Relaxed structures from a DFT study of the reaction WCl5* → WCl4* + Cl* on Si-terminated tetragonal WSi2(112) precovered with 5.6 I per nm²

They can include metastable forms and reference structures, such as a clean host or a free molecule. Learned potentials proposed many of the starting structures, and made any amorphous part.

A slab (I7Si60W24), relaxed in rev-vdW-DF2 with the first 48 atoms held:
91
Lattice="12.8777 0 0 -3.2607 9.6582 0 0 0 27.5" pbc="T T F"
Si 3.079 3.092 6
Si 9.518 3.092 6
Si -0.154 6.311 6
Si 6.285 6.311 6
Si 3.051 9.531 6
Si 9.49 9.531 6
Si 5.51 2.3 6.67
Si 11.949 2.3 6.67
Si 2.276 5.519 6.67
Si 8.715 5.519 6.67
Si -0.957 8.739 6.67
Si 5.482 8.739 6.67
W 1.479 1.485 7.322
W 7.918 1.485 7.322
W 4.685 4.705 7.322
W 11.124 4.705 7.322
W 1.451 7.924 7.322
W 7.89 7.924 7.322
Si 3.887 0.671 7.973
Si 10.326 0.671 7.973
Si 0.654 3.89 7.973
Si 7.093 3.89 7.973
Si 3.86 7.109 7.973
Si 10.299 7.109 7.973
Si 3.085 3.098 8.643
Si 9.524 3.098 8.643
Si -0.148 6.317 8.643
Si 6.29 6.317 8.643
Si 3.057 9.537 8.643
Si 9.496 9.537 8.643
W 5.493 2.283 9.294
W 11.932 2.283 9.294
W 2.26 5.503 9.294
W 8.699 5.503 9.294
W -0.973 8.722 9.294
W 5.465 8.722 9.294
Si 1.462 1.468 9.946
Si 7.901 1.468 9.946
Si 4.668 4.688 9.946
Si 11.107 4.688 9.946
Si 1.435 7.907 9.946
Si 7.874 7.907 9.946
Si 3.893 0.676 10.616
Si 10.332 0.676 10.616
Si 0.66 3.896 10.616
Si 7.099 3.896 10.616
Si 3.866 7.115 10.616
Si 10.304 7.115 10.616
W 3.077 3.09 11.276
W 9.519 3.078 11.277
W -0.163 6.32 11.275
W 6.277 6.319 11.256
W 3.062 9.521 11.255
W 9.475 9.539 11.289
Si 5.519 2.263 11.896
Si 11.921 2.29 11.891
Si 2.263 5.533 11.873
Si 8.713 5.543 11.879
Si 5.524 8.689 11.875
Si -0.969 8.722 11.995
Si 1.45 1.515 12.595
Si 7.864 1.563 12.647
Si 4.674 4.689 12.681
Si 1.461 7.969 12.694
Si 11.075 4.687 12.811
Si 7.826 7.896 12.822
W 7.096 3.939 13.135
W 3.926 0.738 13.192
W 0.684 3.901 13.154
W 3.871 7.113 13.168
W 10.259 7.102 13.174
W 10.4 0.71 13.287
Si 0.029 6.226 13.799
Si 3.04 3.065 13.874
Si 9.408 3.128 13.886
Si 6.158 6.302 13.893
Si 9.496 9.479 13.872
Si 4.812 9.316 14.105
Si 2.463 5.42 14.362
Si 5.446 2.577 14.492
Si 11.768 2.701 14.494
Si 8.47 5.781 14.483
Si 2.511 9.215 14.53
Si 2.083 0.31 14.787
I -1.3 7.137 15.77
I 6.442 9.641 16.059
I 11.459 3.239 16.947
I 2.325 8.431 16.942
I 5.461 2.809 16.973
I 8.237 5.923 16.994
I 1.799 1.082 17.148
